Simulation summary

monoclinic Sn₃Ge₅Se₂Te₆ in No. 8; PET-OMat-S (machine-learned potential); bulk modulus K: 29 GPa
cubic CoFe₇ in No. 225; SevenNet-0 (machine-learned potential); bulk modulus K: 138 GPa
La3Au3AsP2H3 in R3; r²SCAN; bulk modulus K: 87 GPa
BiY2FeO6 in R3; r²SCAN (remark: not the ground state); bulk modulus K: 138 GPa
hexagonal MgCdZnS₃ in No. 186; GGA-PBEsol; bulk modulus K: 64 GPa
cubic Cu₃IrGa₈ in No. 221; PET-OMat-S (machine-learned potential); bulk modulus K: 79 GPa
trigonal Fe₈CoNi in No. 156; EAM (force field); bulk modulus K: 115 GPa
Zn3Hg3S4Te2 in P3m1; Stillinger-Weber (force field); bulk modulus K: 83 GPa
rhombohedral BaRa₂Al₃Si₃H₃ in No. 146; r²SCAN; bulk modulus K: 52 GPa
orthorhombic Zr₆FeIn₅ in No. 71; GGA-PBEsol; bulk modulus K: 106 GPa
HfTiNbGe in P4mm; HSE; bulk modulus K: 140 GPa
monoclinic Fe₂Co₂Pd₅Au₃ in No. 8; PET-OMat-S (machine-learned potential); bulk modulus K: 151 GPa
orthorhombic Ti₃WCo₂Ge₃ in No. 38; SevenNet-l3i5 (machine-learned potential); bulk modulus K: 173 GPa
cubic C in No. 227; GGA-PBEsol; bulk modulus K: 451 GPa [observed: bulk modulus = 442 GPa (diamond, isothermal)]
rhombohedral Mo₂Se₃Te in No. 160; r2SCAN+rVV10; bulk modulus K: 47 GPa
tetragonal RuIrNi₂Cu₈ in No. 139; r²SCAN; bulk modulus K: 199 GPa
AgIn3As2S2 in P-4m2; r²SCAN; bulk modulus K: 58 GPa
tetragonal Zr₄PtCu in No. 97; MACE-MPA-0 (machine-learned potential); bulk modulus K: 120 GPa
tetragonal Pd₅Au in No. 123; HSE03; bulk modulus K: 169 GPa
tetragonal CaIrGa₆ in No. 123; MACE-MPA-0 (machine-learned potential); bulk modulus K: 67 GPa
tetragonal MnRu₂In₃ in No. 123; r²SCAN; bulk modulus K: 133 GPa
γ′-Ni3Al in Pm-3m; r²SCAN; bulk modulus K: 201 GPa [observed: bulk modulus = 173.9 GPa (L1_2)]
Sc2PSe in Pmmn; GGA-PBEsol; bulk modulus K: 95 GPa
trigonal Ga₃AlSe₂S₂ in No. 156; SevenNet-l3i5+D3(BJ) (machine-learned potential); bulk modulus K: 33 GPa
rhombohedral IrCo₂CuAl₄ in No. 166; PET-OMat-S (machine-learned potential); bulk modulus K: 165 GPa
V3Al in P4/mmm; GGA-PBEsol; bulk modulus K: 167 GPa
tetragonal V₂Co₄PtGeSi₄ in No. 107; MACE-MPA-0 (machine-learned potential); bulk modulus K: 216 GPa
HgO in I4/mmm; rev-vdW-DF2; bulk modulus K: 124 GPa [observed: HgO (Pnma): bulk modulus = 44 GPa]
monoclinic In₂B₄PSb₅ in No. 8; PET-OMat-S (machine-learned potential); bulk modulus K: 67 GPa
orthorhombic Hf₆MoCu in No. 47, on the lattice of Ti6MoCu; MACE-MPA-0 (machine-learned potential); bulk modulus K: 246 GPa
tetragonal Ti₂VPd₁₂ in No. 87; SevenNet-0 (machine-learned potential); bulk modulus K: 175 GPa
monoclinic Ti₃Cr₂N₄ in No. 12, at 4 GPa; r²SCAN; bulk modulus K: 289 GPa